crystal  symmetry  system  theory  remark  result
hexagonal La2O3  P-3m1  nitrogen–hafnium defect pair (N_O–Hf_La), charge +1, spin 1/2, on the O site with 6 La at a mean 2.73 Å, about C1 symmetry, nucleus: La with 7 O at 2.35 to 2.85 Å, 4.83 Å from the atom with the most spin  DD-PBE0 on HSE06 geometries  this charge is never the stable one  N↑ − N↓ in the atom's Voronoi cell 0.002 electrons
4H-SiC  P63mc  Sc on Si's site next to vanadium (V, which isn't a vacancy) on Si's site, 4H polytype, charge -1, spin 1/2, on the quasi-cubic site of Si and the quasi-cubic site of Si, about C1 symmetry, nucleus: V with 4 C at 1.88 to 2.00 Å, part of the defect and with the most spin  r²SCAN on HSE06 geometries  -  N↑ − N↓ in the atom's Voronoi cell 0.981 electrons
diamond cubic Si  Fd-3m  Au on Si's site next to Ga on Si's site, charge 0, spin 1, about C3v symmetry, nucleus: Ga with 3 Si at 2.39 Å and 1 Au at 2.66 Å, part of the defect, 2.66 Å from the atom with the most spin  hybrid DFT (HSE06)  the ground state is unsure  N↑ − N↓ in the atom's Voronoi cell 0.020 electrons; s-orbital spin population in the atom's PAW sphere -0.003 electrons; net p-electron spin within the atom's projector augmented-wave sphere 0.013 electrons; d-projected spin magnetization within the atom's PAW sphere 0.012 electrons
monoclinic HfO2  -  vacancy–zirconium defect pair (V_O–Zr_Hf), charge -1, spin 1/2, on the O site with 4 Hf at a mean 2.20 Å, about C1 symmetry, nucleus: Hf with 6 O at 2.08 to 2.21 Å, 3.27 Å from the atom with the most spin  DD-PBE0 on HSE06 geometries  -  N↑ − N↓ in the atom's Voronoi cell 0.121 electrons
cubic diamond (C)  -  magnesium–germanium defect pair (Mg_C–Ge_C), charge -1, spin 1/2, about Cs symmetry, nucleus: C with 4 C at 1.51 to 1.55 Å, 4.37 Å from the atom with the most spin, mean of 2 alike  r²SCAN on HSE06 geometries  -  N↑ − N↓ in the atom's Voronoi cell 0.013 electrons
hafnon (HfSiO4)  -  yttrium–silicon defect pair (Y_Hf–Si_Hf), charge -2, spin 1/2, about C1 symmetry, nucleus: Hf with 8 O at 2.03 to 2.31 Å, 3.45 Å from the atom with the most spin  PBEsol on HSE06 geometries  -  N↑ − N↓ in the atom's Voronoi cell 0.002 electrons
wurtzite GaN  P63mc  Rh on Ga's site, charge 0, spin 1, about C3v symmetry, nucleus: Ga with 4 N at 1.94 to 1.96 Å, 3.22 Å from the atom with the most spin, mean of 3 alike  DD-PBE0 on HSE06 geometries  -  N↑ − N↓ in the atom's Voronoi cell 0.005 electrons
GaP  -  hydrogen–silicon defect pair (H_i–Si_Ga), charge +1, spin 1/2, about C3v symmetry, nucleus: Ga with 4 P at 2.34 to 2.37 Å, 6.49 Å from the atom with the most spin, mean of 3 alike  r²SCAN on HSE06 geometries  this charge is never the stable one  N↑ − N↓ in the atom's Voronoi cell 0.013 electrons
diamond-cubic Ge  Fd-3m  vacancy of Ge next to interstitial F, at the measured lattice, charge -1, spin 1, about Cs symmetry, nucleus: Ge with 4 Ge at 2.45 Å, 2.45 Å from the atom with the most spin, mean of 2 alike  r²SCAN on HSE06 geometries  the ground state is unsure; probably depends on the cell's size  N↑ − N↓ in the atom's Voronoi cell 0.046 electrons
zircon (ZrSiO4)  -  aluminum at the silicon position, charge 0, spin 1/2, about Cs symmetry, nucleus: Si with 4 O at 1.62 to 1.63 Å, 3.55 Å from the atom with the most spin, mean of 2 alike  DD-PBE0 on HSE06 geometries  a lower, rearranged state exists  N↑ − N↓ in the atom's Voronoi cell 0.000 electrons
ordered Hf0.5Zr0.5O2  Pc  silver at the hafnium position, polar orthorhombic phase, Hf and Zr in alternate (001) planes, charge +1, spin 1, about C1 symmetry, nucleus: Zr with 7 O at 2.02 to 2.26 Å, 4.37 Å from the atom with the most spin  r²SCAN on HSE06 geometries  a lower, rearranged state exists  N↑ − N↓ in the atom's Voronoi cell -0.012 electrons
wurtzite AlN  P63mc  Y on Al's site next to a vacancy of N, charge -2, spin 1/2, about Cs symmetry, nucleus: Y with 4 N at 2.22 to 2.90 Å, part of the defect and with the most spin  hybrid DFT (HSE06)  -  N↑ − N↓ in the atom's Voronoi cell 0.260 electrons; s-orbital spin population in the atom's PAW sphere 0.005 electrons; net p-electron spin within the atom's projector augmented-wave sphere 0.095 electrons; d-projected spin magnetization within the atom's PAW sphere 0.181 electrons; atomic f spin population ρf (PAW sphere) 0.005 electrons